{"compound": "C_i near the a-SiO2/a-InGaZnO4 interface", "system": "located 1.4 Å inside the amorphous InGaZnO4 layer from interface 2, coordinated by 1 Ga + 2 O at charge +2 and by 2 O + 1 Zn at charge 0", "method": "TASK", "remark": "one site in one model; a metastable level in HSE06; the glass itself may hold the carrier; includes a wider rearrangement of the stack; not converged with the cell's size; the same calculation in HSE06 missed its lab check", "(+2/+1) charge transition level above the VBM of amorphous InGaZnO4 [eV]": 2.24}
{"compound": "O-site C with added F close to the a-Al2O3/a-InGaZnO4 interface", "system": "z = 1.2 Å into amorphous InGaZnO4, with z = 0 at interface 1", "method": "DFT (r2SCAN)", "remark": "one site in one model; one charge is only metastable; the glass itself may hold the carrier; the defect moves or rebonds away from this site; includes a wider rearrangement of the stack; its depth differs with its charge; the same calculation in HSE06 missed its lab check", "(+1/0) charge transition level above the VBM of amorphous InGaZnO4 [eV]": 1.85}
{"compound": "O-site C with added H close to the a-HfO2/a-InGaZnO4 interface", "system": "z = 3.1 Å into amorphous InGaZnO4, with z = 0 at interface 1", "method": "HISS", "remark": "one site in one model; one charge is only metastable; the glass itself may hold the carrier; includes a wider rearrangement of the stack; its depth differs with its charge; the same calculation in HSE06 missed its lab check", "(+2/+1) charge transition level above the VBM of amorphous InGaZnO4 [eV]": 3.71}